compound; system; method; remark; result
Si(110), with one H on each top Si atom; etch step H2O2(g) → H2O (near the surface, with no covalent bond to it) + O (on the site's own Si and its neighbour Si), with the surface's Si-Si parted (the first reaction of H2O2 near the Si-Si back bond of (*Si)(*SiH)2SiF), 1.25 nm² cell; HSE06-D3(BJ)//r²SCAN+rVV10; "a structure isn't fully relaxed; its k-points omit Γ, so the gap may be too wide"; computed gap of the thin slab with its surface states (at the transition state) 1.19 eV
α-cristobalite SiO2(101) with a single-silanol density of 4.9 nm⁻²; "reaction In-O-H* + AlMe3 → In-O-AlMe2* + CH4 (next cycle's ligand exchange; following O-H* + InMe3 → O-InMe2* + CH4 and then O-InMe2* + H2O → O-InMe(OH)* + CH4 and then O-InMe(OH)* + H2O → O-In(OH)2* + CH4; the grafted In is bonded to one O and one OH of the surface), in-plane supercell area of 1.63 nm²"; HSE06-D3(BJ)//r²SCAN+rVV10; the starting surface has a lower form; "computed gap of the thin slab with its surface states (before the step) 6.17 eV; highest occupied level of the slab (before the step, relative to vacuum) -8.52 eV; lowest unoccupied level of the slab (before the step, relative to vacuum) -2.35 eV; computed gap of the thin slab with its surface states (after the step, with any gaseous product gone) 4.28 eV; highest occupied level of the slab (after the step, with any gaseous product gone, relative to vacuum) -6.70 eV; lowest unoccupied level of the slab (after the step, with any gaseous product gone, relative to vacuum) -2.41 eV"